Calculated properties

We ran MACE-MPA-0 (machine-learned potential) on In2Al2AsSb3 in P3m1 and found that its formation energy is -0.17 eV atom⁻¹. We ran BEEF-vdW on the (100) surface of CrFe5Ni6 in C2/m (6.1 Å film) (remark: doubtful) and found that its DOS near EF (about ±0.2 eV) is 0.950 states/eV per atom, its spin polarisation in the vicinity of the Fermi level is -51.50 % and its maximum atom-resolved spin moment is 2.721 μB. When In8PCAs6 in Amm2 (far pair) is calculated with DFT-HSE06 (remark: doubtful: it includes the strain energy of another functional's geometry), the binding energy Eb of the defect pair (negative for attraction) is -0.069 eV. We ran r2SCAN+rVV10 on substitutional Pt on the Au site (Pt_Au) in Au3Cu in Pm-3m (1 in 24) and found that its DOS near EF (about ±0.4 eV) is 0.265 states/eV per atom. When substitutional Ba on the Cs site (Ba_Cs) (18-fold site) in Cs6Fe2O5 in Cm (1 in 12) is calculated with TASK, the total magnetic moment per cell is 1 μB and the maximum atom-resolved spin moment is 3.631 μB. When substitutional Au on the Cu site (Au_Cu) in Ir7Cu in Fm-3m (1 in 4) is calculated with TM (remark: doubtful: it includes the strain energy of another functional's geometry), the substitution energy E_sub is 1.01 eV. We ran DFT-r2SCAN on Rh2PdSb in I4/mmm and found that its DOS near EF (about ±0.4 eV) is 0.908 states/eV per atom. When a neutral vacant W site (Va_W) (4-fold site) in KNdW2O8 in C2/m (24-atom cell, from the pure elements) is calculated with TM (remark: doubtful: it includes the strain energy of another functional's geometry), the defect formation enthalpy ΔHf is 11.99 eV. When an Y2NiF8(110) slab in C2/m (11.0 Å film) is calculated with DFT-PBEsol, the magnetization M is 0.18 Bohr magnetons per atom. We ran DFT-HSE06 on Fe2Ni7 in P-31m and found that its theoretical VBM–CBM gap is 0.00 eV. When a neutral vacant Se site (Va_Se) (site 5 of 5) in TiSn4Se10 in P-3m1 (45-atom cell, from the pure elements) is calculated with r2SCAN+rVV10, the defect formation enthalpy ΔHf is 1.51 eV. When substitutional Ga on the In site (Ga_In) (12-fold site) in Sc3Rh2In4 in P-6 (1 in 12) is calculated with DFT-r2SCAN, the DOS near EF (about ±0.4 eV) is 0.509 states/eV per atom.